Simulation summary

Q: What does r²SCAN on HSE06 geometries give for Li on Zn's site next to Mg on Zn's site in InGaZnO4 (P2/m) (Ga and Zn ordered in rows, charge +1, spin 1, about Cs symmetry, nucleus: Li with 4 O at 1.92 to 1.99 Å, part of the defect, 1.99 Å from the atom with the most spin)?
A: The a_iso(⁷Li) is -2.90 MHz, the anisotropic ⁷Li hyperfine constant b (A∥ = a + 2b) is 1.04 MHz, the C_Q(⁷Li) is -0.14 MHz and the net spin within the atom's Voronoi cell is -0.010 electrons.

Q: What does DD-PBE0 on HSE06 geometries give for boron replacing aluminum neighboring lithium replacing aluminum in wurtzite AlN (P6_3mc, no. 186) (charge 0, spin 1, about C1 symmetry, nucleus: Li with 4 N at 1.89 to 2.33 Å, part of the defect, 2.33 Å from the atom with the most spin)?
A: The a_iso(⁷Li) is -6.67 MHz, the anisotropic ⁷Li hyperfine constant b (A∥ = a + 2b) is -1.40 MHz, the C_Q(⁷Li) is 0.43 MHz and the net spin within the atom's Voronoi cell is 0.060 electrons.

Q: What does PBEsol on HSE06 geometries give for Ca on Ga's site next to Li on Ga's site in wurtzite GaN (P63mc) (charge -2, spin 1/2, about Cs symmetry, nucleus: Li with 4 N at 1.99 to 2.07 Å, part of the defect, 2.07 Å from the atom with the most spin)?
A: The a_iso(⁷Li) is -3.56 MHz, the anisotropic ⁷Li hyperfine constant b (A∥ = a + 2b) is 1.74 MHz, the C_Q(⁷Li) is -0.14 MHz and the net spin within the atom's Voronoi cell is 0.004 electrons.